First-principles data

- amorphous In-Zn oxide (In:Zn = 1:2), Zn atom (bonded to 4 O; 3.37 Å from the defect) at an O vacancy holding one H (charge -1; as H on metal; the missing O was bonded to 3 In and 1 Zn; nearest metals In at 2.2 Å, In at 2.2 Å, Zn at 2.3 Å, In at 2.3 Å and In at 3.1 Å): LAK on r2SCAN geometries (remark: such values missed their lab check; a learned potential made the glass; it may ionize in a larger cell; metals trap two of the electrons, and in HSE06 such forms are almost never as stable as charge +1) quadrupole coupling C_Q of ⁶⁷Zn 25.8 MHz
- a-GaZnO (Ga:Zn = 1:2), Zn atom (bonded to 4 O; 2.50 Å from the defect) at interstitial H (charge -1; as a hydroxyl; nearest metals Ga at 2.4 Å, Zn at 2.5 Å, Zn at 2.5 Å, Zn at 2.7 Å and Zn at 2.7 Å): LAK on r2SCAN geometries (remark: such values missed their lab check; a learned potential made the glass; metals trap two of the electrons, and in HSE06 such forms are almost never as stable as charge +1; includes a lasting rearrangement of the glass) quadrupole coupling C_Q of ⁶⁷Zn 15.2 MHz
- amorphous Ga-Zn oxide (Ga:Zn = 1:5), Zn atom (bonded to 3 O; to 4 O without the defect; 2.33 Å from the defect) at an O vacancy (charge +2; the missing O was bonded to 2 Ga and 1 Zn; nearest metals Zn at 2.3 Å, Ga at 2.9 Å, Ga at 2.9 Å, Zn at 3.0 Å and Zn at 3.2 Å): r2SCAN meta-GGA (remark: such values missed their lab check; a learned potential made the glass; includes a lasting rearrangement of the glass) quadrupole coupling C_Q of ⁶⁷Zn 48.9 MHz, field-gradient asymmetry η 0.50
- amorphous In-Ga-Zn oxide (In:Ga:Zn = 1:3:6), Zn atom (bonded to 4 O; 3.63 Å from the defect) at an O vacancy holding one H (charge +1; as H on metal; the missing O was bonded to 4 Zn; nearest metals Zn at 2.0 Å, Zn at 2.0 Å, Zn at 2.9 Å, Zn at 2.9 Å and Zn at 3.3 Å): r2SCAN meta-GGA (remark: such values missed their lab check; a learned potential made the glass) quadrupole coupling C_Q of ⁶⁷Zn -24.4 MHz, field-gradient asymmetry η 0.72
- amorphous In-Zn oxide (In:Zn = 1:5), Zn atom (bonded to 5 O; 3.80 Å from the defect) at an O vacancy holding one H (charge -1; as H on metal; the missing O was bonded to 4 Zn; nearest metals Zn at 1.7 Å, Zn at 1.8 Å, Zn at 1.9 Å, Zn at 2.1 Å and Zn at 3.2 Å): HSE06 on r2SCAN geometries (remark: such values missed their lab check; a learned potential made the glass; it may ionize in a larger cell; metals trap two of the electrons, and in HSE06 such forms are almost never as stable as charge +1) quadrupole coupling C_Q of ⁶⁷Zn 20.5 MHz